Simulation summary

When a complex of Mg incorporated on the Al sublattice and Li incorporated on the Al sublattice in wurtzite AlN (charge 0, spin 3/2, about Cs symmetry, nucleus: Al with 4 N at 1.86 to 1.89 Å, 1.86 Å from the atom with the most spin, mean of 2 alike) is calculated with hybrid DFT (HSE06), the e²qQ/h of ²⁷Al is 2.12 MHz, the η is 0.81, the spin density integrated over the atom's Voronoi cell is -0.001 electrons, the net s-electron spin within the atom's projector augmented-wave sphere is -0.003 electrons, the atomic p spin population ρ$_p$ (PAW sphere) is -0.005 electrons and the atomic d spin population ρ$_d$ (PAW sphere) is 0.004 electrons.

We ran r2SCAN on HSE06 geometries on a complex of Hf incorporated on the Al sublattice and Ga incorporated on the Al sublattice in theta-Al$_2$O$_3$ in No. 12 (charge 0, spin 1/2, on the Al site with 4 O at a mean 1.77 Å and the Al site with 6 O at a mean 1.93 Å, about C1 symmetry, nucleus: Al with 6 O at 1.83 to 2.00 Å, 3.06 Å from the atom with the most spin) (remark: this charge is never the stable one) and found that its e²qQ/h of ²⁷Al is -3.79 MHz and its spin density integrated over the atom's Voronoi cell is 0.009 electrons.